DFT results

amorphous phase of InGaZnO4 (3 K/ps quench), Ga atom (neighbours O at 1.82, 1.83 and 1.89 Å; H at 1.63 Å; nearest metal Ga at 3.11 Å; 1.63 Å from the defect) at an O vacancy holding one H (charge +1; as H on metal; the missing O was bonded to 1 Ga and 3 Zn; nearest metals Ga at 1.8 Å, Zn at 1.9 Å, Zn at 2.9 Å, Zn at 3.1 Å and Ga at 3.3 Å) by DFT-r2SCAN (remark: not checked against measurements; a learned potential made the glass; includes a lasting rearrangement of the glass; without the cell's charged background, about 0.2 eV higher per unit of positive charge; with the core hole its sign may differ) -> initial-state Ga 1s binding-energy shift (relative to its element's mean in the defect-free film) 0.06 eV, initial-state Ga 1s binding-energy shift (relative to the same atom without the defect) 0.32 eV
AlI/IrAl(110) with mixed Al/Ir termination by rev-vdW-DF2 (remark: this method missed its lab check on binding energies) -> harmonic free energy of adsorption at 10 Pa (200 °C) -2.14 eV, harmonic free energy of adsorption at 10 Pa (300 °C) -1.89 eV, harmonic free energy of adsorption at 10 Pa (400 °C) -1.64 eV
Pt(CH3)(CO)* → Pt(CH3)* + CO* on Si-terminated PtSi(011) (b < a < c) by harmonic transition-state theory on optB88-vdW//rev-vdW-DF2 (remark: the same calculation in rev-vdW-DF2 missed its lab check on barriers) -> log10 of the backward rate constant in s⁻¹ (300 °C, per site at unit coverages) 10.0
reaction Ni(CH2CHCH2)(Cp)* → Ni(CH2CCH2)(Cp)* + H* on Ni-terminated δ-Ni2Si(100) (axes b < a < c) by r2SCAN+rVV10//rev-vdW-DF2 (remark: this method puts whole depositions too far uphill) -> reaction energy (each species adsorbed separately) 0.47 eV
clean Ru(0001), surface Ru atom (bonded to 2 H and 9 Ru; level with the adsorbate-free surface's top heavy atom) beside reacted SiH3(NEt2) (split into C4H10NSi (on Ru) and 3 × H (on Ru)), adsorption density 0.99 nm⁻² by RPBE ΔSCF on r2SCAN+rVV10 geometries (remark: its lab check passed, but had no case like this; other products may be lower) -> core-level Ru 3d5/2 binding energy (from the Fermi level, calibrated to one measured line) 279.72 eV, core-level Ru 3d5/2 binding-energy shift (relative to the substrate's own line) -0.28 eV
B1 MgO, I4/mmm structure, constrained to the VN lattice in the (001) film plane by r2SCAN+rVV10 (remark: not checked against measurements) -> strain energy relative to the stress-free cell 22.4 meV per formula unit, mean in-plane stress (positive if tensile) -9.3 GPa, imposed biaxial strain (positive if tensile) -2.19 %
CH2C* → CH2* + C* on Si-terminated TaSi2(10-12) by r2SCAN+rVV10//rev-vdW-DF2 (remark: the same calculation in rev-vdW-DF2 missed its lab check) -> activation barrier from the adsorbed reactant 1.16 eV
amorphous In-Ga-Zn oxide (In:Ga:Zn = 5:1:3), O atom (neighbours Zn at 2.02 Å (which has 5 O), In at 2.15 Å (6 O), In at 2.22 Å (6 O), In at 2.22 Å (6 O); 2.43 Å from the defect) at interstitial H (charge 0; as H on metal; nearest metals Zn at 1.7 Å, In at 2.7 Å, In at 2.9 Å, Zn at 2.9 Å and In at 3.5 Å) by LAK on r2SCAN geometries (remark: a learned potential made the glass; the structure isn't a minimum in HSE06; this form is never the stable one in HSE06) -> net s spin on the atom (in its PAW sphere) 0.006 electrons, net p spin on the atom (in its PAW sphere) 0.103 electrons